PBEsol gives the Cu(Ga) defect in wurtzite gallium nitride (q = -1, 1 unpaired spin) a distance from Cu to N (the nearest N) of 1.98 Å, a distance from Cu to N (the 2nd nearest N) of 2.01 Å and a distance from Cu to N (the 3rd to 4th nearest N) of 2.02 Å.